Computed values

non-crystalline SiO₂ with 4.1 surface OH groups per square nanometer, reaction [C6H5O3P]H* + MoCl5 → [C6H5O3P]MoCl4* + HCl at a full inhibitor layer of phenylphosphonic acid (bound by PhPO3H2 + OH* → PC6H6O3* + H2O; 3.4 per nm²), less one molecule per cell,, 1.45 nm² supercell
functional: rev-vdW-DF2//r2SCAN+rVV10
remark: not checked against measurements; from a constrained structure, not a true saddle; one patch of a glass that a learned potential made; the products lie above the transition state; the slab has a lower form
ΔE_TS (vs. separated reactants): -0.27 eV

gas-phase dissociative electron attachment e⁻ + AlCl2(OSiMe3) → AlCl(OSiMe3)⁻ + Cl
functional: B2GP-PLYP-D3(BJ)//ωB97X-D3(BJ)
remark: not checked against measurements
minimum energy thermochemically required for the reaction at 0 K: 3.01 eV